{"compound": "Ta5Si3N", "space_group": "P63/mcm", "system": "neutral Ta vacancy (8-fold site), 36-atom cell, from the pure elements", "method": "r2SCAN+SOC", "remark": "doubtful: it includes the strain energy of another functional's geometry", "defect formation enthalpy ΔHf [eV]": 1.4}
{"compound": "ScNiAlO4", "space_group": "Imma", "system": "neutral V_Al center, supercell size: 28 atoms, reference: pure elements", "method": "HSE06", "remark": "not the ground state; doubtful: it includes the strain energy of another functional's geometry", "defect formation enthalpy ΔHf [eV]": 11.8}
{"compound": "Ta2W3Mo2", "space_group": "C2/m", "system": "neutral N interstitial, 28-atom cell, from the pure elements", "method": "optB88-vdW", "remark": "doubtful: it includes the strain energy of another functional's geometry", "defect formation enthalpy ΔHf [eV]": -0.6}
{"compound": "Nb2RhCo2", "space_group": "P4/mbm", "system": "neutral Nb_Rh center, supercell size: 30 atoms, reference: pure elements", "method": "PBEsol", "defect formation enthalpy ΔHf [eV]": 0.8}
{"compound": "Ni5InP", "space_group": "P4/mmm", "system": "neutral V_Ni center (12-fold site), supercell size: 28 atoms, reference: pure elements", "method": "vdW-DF2", "remark": "doubtful: it includes the strain energy of another functional's geometry", "defect formation enthalpy ΔHf [eV]": -0.3}
{"compound": "MnCu2Ga", "space_group": "P4/mmm", "system": "neutral Cu_Ga center, supercell size: 32 atoms, reference: pure elements", "method": "PBEsol", "defect formation enthalpy ΔHf [eV]": 1.0}
{"compound": "HfZr2VTe8", "space_group": "P2/m", "system": "neutral Vac_Te center (site 2 of 4), supercell size: 24 atoms, reference: pure elements", "method": "r2SCAN+D3(BJ)", "defect formation enthalpy ΔHf [eV]": 3.1}
{"compound": "SrCaNI", "space_group": "P-6m2", "system": "neutral N vacancy, 32-atom cell, from the pure elements", "method": "r2SCAN", "defect formation enthalpy ΔHf [eV]": 3.5}
{"compound": "CrAg7", "space_group": "Fm-3m", "system": "neutral Ag vacancy (next to 12 Ag), 32-atom cell, Cr-rich", "method": "HSE06", "remark": "doubtful: it includes the strain energy of another functional's geometry", "defect formation enthalpy ΔHf [eV]": 0.9}
{"compound": "Pt4S2Se3Te3", "space_group": "Pm", "system": "neutral V_Pt center (site 2 of 4), supercell size: 24 atoms, reference: pure elements", "method": "PET-MAD-S 1.6 (machine-learned potential)", "remark": "doubtful: it relaxed to a cell whose proportions differ from the given one's by over 8%", "defect formation enthalpy ΔHf [eV]": 3.0}
{"compound": "Ca2Pt4Zn3Ga", "space_group": "P-4m2", "system": "neutral V_Pt center (site 2 of 3), supercell size: 30 atoms, reference: pure elements", "method": "MS0", "remark": "doubtful: it includes the strain energy of another functional's geometry", "defect formation enthalpy ΔHf [eV]": 1.7}
{"compound": "indium monotelluride", "space_group": "C2/m", "system": "neutral V_In center (site 1 of 3), indium-rich, 36 atoms/cell", "method": "HSE06+D3(BJ)", "remark": "doubtful: it includes the strain energy of another functional's geometry", "defect formation enthalpy ΔHf [eV]": 2.9}